DFT results

Within PET-OMat-S (machine-learned potential), cubic GaNiFeMn in No. 216 is found to have a ΔEf of -0.2 eV per atom.